Calculations on GdInO3 in No. 185 with r2SCAN meta-GGA yield an energy gain of noncollinear order over the lowest collinear state of 0.0 meV per magnetic atom, a noncollinear stabilization energy with the crystal structure held fixed of 0.0 meV per magnetic atom, a stabilisation energy of non-coplanar magnetic order with respect to the lowest-energy planar or collinear order of 0.0 meV per magnetic atom, a stabilization energy of the most stable spin configuration found, collinear or not, relative to the trial's own configuration of 0.0 meV per magnetic atom, a net magnetic moment per magnetic atom with unconstrained spin directions of 2.33 Bohr magnetons and a magnetisation with non-collinear order allowed of 0.38 T. Calculations on Y2MnFeO6 in No. 14 with r²SCAN+U yield an energy gain of noncollinear order over the lowest collinear state of 0.0 meV per magnetic atom, a noncollinear stabilization energy with the crystal structure held fixed of 0.0 meV per magnetic atom, a stabilisation energy of non-coplanar magnetic order with respect to the lowest-energy planar or collinear order of 0.0 meV per magnetic atom, a stabilization energy of the most stable spin configuration found, collinear or not, relative to the trial's own configuration of 0.0 meV per magnetic atom, a net magnetic moment per magnetic atom with unconstrained spin directions of 0.00 Bohr magnetons and a magnetisation with non-collinear order allowed of 0.00 T. Calculations on Mn7SiO12 in No. 142 with r²SCAN+U yield an energy gain of noncollinear order over the lowest collinear state of 0.0 meV per magnetic atom, a noncollinear stabilization energy with the crystal structure held fixed of 0.0 meV per magnetic atom, a stabilisation energy of non-coplanar magnetic order with respect to the lowest-energy planar or collinear order of 0.0 meV per magnetic atom, a stabilization energy of the most stable spin configuration found, collinear or not, relative to the trial's own configuration of 0.0 meV per magnetic atom, a net magnetic moment per magnetic atom with unconstrained spin directions of 4.14 Bohr magnetons and a magnetisation with non-collinear order allowed of 1.61 T.